Computed values

| Crystal | Symmetry | Case | Method | Remark | Result |
|---|---|---|---|---|---|
| α-cristobalite SiO2(101) with 2.4 OSiMe3 and 2.4 OH per nm² | - | N atom (in C2H6N; bonded to 2 C, and to Si of the surface) of reacted Sn(NMe2)4 (split into C4H12N2Sn (with no bond to the surface), C2H6N (on Si) and C3H9N (with CH3 from the slab, with no bond to the surface)), coverage 0.61 per nm² | HSE06 ΔSCF on r2SCAN+rVV10 geometries | not checked against measurements; one of several forms of this termination; other products may be lower | core-level N 1s binding-energy shift (relative to N bonded to 2 C and Sn in gaseous Sn(NMe2)4) -0.61 eV |
| (2×2) phase of fcc-site O on Ir(111) at 1/4 ML coverage | - | N atom (bonded to H and 2 C, and to Ir of the surface) of intact adsorbed HNMe2, coverage 0.98 per nm² | r2SCAN ΔSCF on r2SCAN+rVV10 geometries | not checked against measurements | core-level N 1s binding-energy shift (relative to N bonded to H and 2 C in gaseous HNMe2, after adding the adsorbate-free surface's work function) 0.66 eV; initial-state part of the N 1s shift (relative to N bonded to H and 2 C in gaseous HNMe2, after adding the adsorbate-free surface's work function) 3.75 eV; final-state (screening) part of the N 1s shift (relative to N bonded to H and 2 C in gaseous HNMe2, after adding the adsorbate-free surface's work function) -3.09 eV |
| β-Si<sub>3</sub>N<sub>4</sub>(0001) surface with 6.0 NH<sub>2</sub> and 6.0 NH groups per nm² | - | N atom (in AlCl2H5HfN3; bonded to H, Al and Hf; donating an H bond to N) of the adsorbed product of the step Hf-N-H* + AlCl3 → Hf-N-AlCl2* + HCl (earlier: HfCl4 binds at N-H and loses Cl as HCl, then NH3 replaces the grafted group's Cl with NH2, releasing HCl (three times)), coverage 0.67 per nm² | r2SCAN ΔSCF on r2SCAN+rVV10 geometries | not checked against measurements; the product may have lower forms | core-level N 1s binding-energy shift (relative to N bonded to 3 H in gaseous NH3) -5.87 eV; initial-state part of the N 1s shift (relative to N bonded to 3 H in gaseous NH3) -2.53 eV; final-state (screening) part of the N 1s shift (relative to N bonded to 3 H in gaseous NH3) -3.34 eV |
| GaN with Si<sub>3</sub>N<sub>4</sub> films on its polar faces | - | N atom (bonded to 3 Si at 1.64 to 1.80 Å; 2.9 Å from the defect's centre; 4.3 Å into the amorphous Si3N4 from the interface at the Ga face (0001) of GaN) at an N vacancy (charge +1; 5.1 Å into the amorphous Si3N4 from the interface at the Ga face (0001) of GaN) in a stack | r2SCAN ΔSCF on HSE06 geometries | atoms' shifts narrowly missed their lab check; one small model of the interface; includes a wider rearrangement of the stack; atoms move off their sites; not converged with the cell's size | core-level N 1s binding-energy shift (relative to the same atom without the defect) 0.72 eV |
| GaN | - | Na<sub>Ga</sub>, charge -2, atom: N with 3 Ga at 1.86 to 1.87 Å and 1 Na at 2.20 Å, 2.2 Å from the defect | r2SCAN ΔSCF | such values missed their lab check | core-level N 1s binding-energy shift (relative to the perfect crystal) -1.91 eV; initial-state part of the N 1s shift (relative to the perfect crystal) -2.04 eV; final-state (screening) part of the N 1s shift (relative to the perfect crystal) 0.13 eV |
| TiN(111), with a full layer of O in the places of the next N, and H on one O in three | - | N atom (bonded to O, and to 3 Ti of the surface) of intact adsorbed NO, coverage 1.08 per nm² | r2SCAN ΔSCF on r2SCAN+rVV10 geometries | not checked against measurements; an idealized termination; a bond of the surface opens | core-level N 1s binding-energy shift (relative to N bonded to 3 H in gaseous NH3, after adding the adsorbate-free surface's work function) -4.44 eV; initial-state part of the N 1s shift (relative to N bonded to 3 H in gaseous NH3, after adding the adsorbate-free surface's work function) 0.61 eV; final-state (screening) part of the N 1s shift (relative to N bonded to 3 H in gaseous NH3, after adding the adsorbate-free surface's work function) -5.05 eV |
| HfO<sub>2</sub>(-111) (monoclinic, clean surface) | - | N atom (in C2H6N; bonded to 2 C, and to Hf of the surface) of the adsorbed product of the step Hf(NMe2)4 → Hf(NMe2)3* + NMe2*, coverage 0.76 per nm² | HSE06 ΔSCF on r2SCAN+rVV10 geometries | not checked against measurements; the product may have lower forms | core-level N 1s binding-energy shift (relative to N bonded to 2 C and Hf in gaseous Hf(NMe2)4) -0.93 eV |
| pristine copper (111) substrate | - | N atom (bonded to H and 2 C, and to Cu of the surface) of intact adsorbed HNMe2, coverage 1.14 per nm² | RPBE ΔSCF on r2SCAN+rVV10 geometries | not checked against measurements | core-level N 1s binding-energy shift (relative to N bonded to H and 2 C in gaseous HNMe2, after adding the adsorbate-free surface's work function) -0.34 eV |
| AlN | - | Os<sub>Al</sub>, charge +1, atom: N with 3 Al at 1.91 Å and 1 Os at 1.96 Å, 2.0 Å from the defect | PBEsol ΔSCF on r2SCAN geometries | such values missed their lab check | core-level N 1s binding-energy shift (relative to the perfect crystal) 1.09 eV |
| Si(100)-(2×1) slab with one OH at the same end of every dimer in a row and one H at the opposite end | - | N atom (in C8H25N4Zr; bonded to H, 2 C and Zr; donating an H bond to O) of reacted Zr(NMe2)4 (turned into C8H25N4Zr (with H from the slab, on O)), coverage 0.85 per nm² | PBEsol ΔSCF on r2SCAN+rVV10 geometries | not checked against measurements; other products may be lower | core-level N 1s binding-energy shift (relative to N bonded to 2 C and Zr in gaseous Zr(NMe2)4) 1.30 eV |
| bare C54-TiSi2(001) | - | N atom (in H7NSi3; bonded to 3 Si, and to Ti of the surface) of reacted trisilylamine (split into H8NSi3 (on Si and Ti) and H (on Si and Ti)), coverage 0.64 per nm² | RPBE ΔSCF on r2SCAN+rVV10 geometries | not checked against measurements; the thin slab distorts; the surface is metastable, as it has a lower form; other products may be lower | core-level N 1s binding-energy shift (relative to N bonded to 3 Si in gaseous SiH3(NSi2H6), after adding the adsorbate-free surface's work function) -2.43 eV |
| p(2×1)-O/Mo(110) (0.5 ML, threefold hollow) | - | N atom (bonded to 3 Si) of intact adsorbed trisilylamine, coverage 0.89 per nm² | r2SCAN ΔSCF on r2SCAN+rVV10 geometries | not checked against measurements; at best metastable, as a reacted form is lower | core-level N 1s binding-energy shift (relative to N bonded to 3 Si in gaseous SiH3(NSi2H6), after adding the adsorbate-free surface's work function) -0.66 eV; initial-state part of the N 1s shift (relative to N bonded to 3 Si in gaseous SiH3(NSi2H6), after adding the adsorbate-free surface's work function) 1.25 eV; final-state (screening) part of the N 1s shift (relative to N bonded to 3 Si in gaseous SiH3(NSi2H6), after adding the adsorbate-free surface's work function) -1.91 eV |
| epitaxial Al<sub>0.5</sub>Ga<sub>0.5</sub>N on GaN(0001) with no misfit strain relaxation | - | N atom (bonded to 2 Al at 1.91 Å and 2 Ga at 1.96 to 1.97 Å; 6.1 Å into the Al0.5Ga0.5N from the interface at the Ga face (0001) of GaN) in a stack | PBEsol ΔSCF on HSE06 geometries | atoms' shifts narrowly missed their lab check; one small model of the interface; the alloy is an ordered stand-in; includes this model's interface dipole | core-level N 1s binding-energy shift (relative to the mean line inside the GaN) -0.09 eV; initial-state part of the N 1s shift (relative to the mean line inside the GaN) -0.35 eV; final-state (screening) part of the N 1s shift (relative to the mean line inside the GaN) 0.26 eV |
| clean Si-Co-Si trilayer-terminated CoSi<sub>2</sub>(111) | - | N atom (in C6H16NSi; bonded to 2 C and Si, and to Si of the surface) of reacted SiH3(NiPr2) (split into C6H16NSi (on Co and Si) and H (on Co and Si)), coverage 0.91 per nm² | RPBE ΔSCF on r2SCAN+rVV10 geometries | not checked against measurements; other products may be lower | core-level N 1s binding-energy shift (relative to N bonded to 2 C and Si in gaseous SiH3(NiPr2), after adding the adsorbate-free surface's work function) -0.12 eV |
| Si2N2O | Cmc21 | B on Si's site next to a vacancy of O, charge +1, atom: N with 1 B at 1.47 Å and 2 Si at 1.74 to 1.75 Å, 1.5 Å from the defect | HSE06 ΔSCF on r2SCAN geometries | such values missed their lab check | core-level N 1s binding-energy shift (relative to the perfect crystal) 0.69 eV |
| O(2×2)/Ru(0001) surface with hcp-site O at 1/4 ML coverage | - | N atom (bonded to 2 C, and to Ru of the surface) of intact adsorbed imidazole, coverage 0.99 per nm² | r2SCAN ΔSCF on r2SCAN+rVV10 geometries | not checked against measurements | core-level N 1s binding-energy shift (relative to N bonded to 2 C in gaseous imidazole, after adding the adsorbate-free surface's work function) 0.36 eV; initial-state part of the N 1s shift (relative to N bonded to 2 C in gaseous imidazole, after adding the adsorbate-free surface's work function) 3.03 eV; final-state (screening) part of the N 1s shift (relative to N bonded to 2 C in gaseous imidazole, after adding the adsorbate-free surface's work function) -2.67 eV |